Simulation summary

Sc3RhO (space group I4/mcm, No. 140) by r2SCAN -> Sc 3d partial density of states at the Fermi level per eV per Sc atom 0.84, Rh 4d partial density of states at the Fermi level per eV per Rh atom 0.41, O 2p partial density of states at the Fermi level per eV per O atom 0.026
Rh2CuAl3 (space group Cmmm, No. 65) by r2SCAN -> Rh 4d partial density of states at the Fermi level per eV per Rh atom 0.56, Cu 3d partial density of states at the Fermi level per eV per Cu atom 0.12, Al 3p partial density of states at the Fermi level per eV per Al atom 0.24
Pd8PtBi2 (space group Immm, No. 71) by r2SCAN -> Pd 4d partial density of states at the Fermi level per eV per Pd atom 0.52, Pt 5d partial density of states at the Fermi level per eV per Pt atom 1.21, Bi 6s partial density of states at the Fermi level per eV per Bi atom 0.16, Bi 6p partial density of states at the Fermi level per eV per Bi atom 0.40
Ir3Ge2P2 (space group P21/c, No. 14) by r2SCAN -> Ir 5d partial density of states at the Fermi level per eV per Ir atom 0.36, Ge 4s partial density of states at the Fermi level per eV per Ge atom 0.031, Ge 4p partial density of states at the Fermi level per eV per Ge atom 0.26, P 3p partial density of states at the Fermi level per eV per P atom 0.27
CoNi2Zn3 (space group Cmmm, No. 65) by r2SCAN -> Co 3d partial density of states at the Fermi level per eV per Co atom 0.49, Ni 3d partial density of states at the Fermi level per eV per Ni atom 0.36, Zn 3d partial density of states at the Fermi level per eV per Zn atom 0.010
La3Cu3Al (space group Cmcm, No. 63) by r2SCAN -> La 5d partial density of states at the Fermi level per eV per La atom 1.18, La 4f partial density of states at the Fermi level per eV per La atom 0.12, Cu 3d partial density of states at the Fermi level per eV per Cu atom 0.097, Al 3p partial density of states at the Fermi level per eV per Al atom 0.71
Ag2Al3 (space group P-1, No. 2) by r2SCAN -> Ag 4d partial density of states at the Fermi level per eV per Ag atom 0.065, Al 3p partial density of states at the Fermi level per eV per Al atom 0.25
NdCo3P2 (space group Pmmn) by r2SCAN -> Nd 5d partial density of states at the Fermi level per eV per Nd atom 0.45, Co 3d partial density of states at the Fermi level per eV per Co atom 0.59, P 3p partial density of states at the Fermi level per eV per P atom 0.20
RhAg3Zn4 (space group P4/mmm, No. 123) by r2SCAN -> Rh 4d partial density of states at the Fermi level per eV per Rh atom 0.40, Ag 4d partial density of states at the Fermi level per eV per Ag atom 0.036, Zn 3d partial density of states at the Fermi level per eV per Zn atom 0.007
Cr3MnPt12 (space group P4/mmm, No. 123) by r2SCAN -> Cr 3d partial density of states at the Fermi level per eV per Cr atom 1.36, Mn 3d partial density of states at the Fermi level per eV per Mn atom 0.18, Pt 5d partial density of states at the Fermi level per eV per Pt atom 0.98
Ba8IrPt2Ag (space group P2/m, No. 10) by r2SCAN -> Ba 5d partial density of states at the Fermi level per eV per Ba atom 0.32, Ir 5d partial density of states at the Fermi level per eV per Ir atom 0.081, Pt 5d partial density of states at the Fermi level per eV per Pt atom 0.034, Ag 4d partial density of states at the Fermi level per eV per Ag atom 0.007
La6Cu5Ga (space group Cmmm, No. 65) by r2SCAN -> La 5d partial density of states at the Fermi level per eV per La atom 0.94, La 4f partial density of states at the Fermi level per eV per La atom 0.11, Cu 3d partial density of states at the Fermi level per eV per Cu atom 0.12, Ga 4s partial density of states at the Fermi level per eV per Ga atom 0.039, Ga 4p partial density of states at the Fermi level per eV per Ga atom 0.36